Computed values

Measurements on unstrained SrTiO3 (Pm-3m) find a = 3.906 Å and a density of 5.1 g/cm³ (synthetic, specific gravity). DFT (PBEsol) gives cubic SrTiO3 (space group Pm-3m) (-1.2% biaxial strain in the (111) plane) a lattice constant a of 3.871 Å, a density of 5.256 g/cm³, a mean distance to the nearest neighbour of 2.092 Å, a shortest distance from Ti to its first shell of neighbours of 1.935 Å, a longest distance from Ti to its first shell of neighbours of 1.935 Å and a strain normal to the (111) plane of 0.807 %.

HSE06+D3 gives monoclinic Pt₂ZrS₆ (space group No. 12) (-1.5% uniaxial strain along [010]) a lattice constant a of 13.40 Å, a lattice constant b of 3.513 Å, a lattice constant c of 8.043 Å, a density of 6.154 g/cm³, a mean distance to the nearest neighbour of 2.396 Å and a shortest distance from S to its first shell of neighbours of 2.346 Å.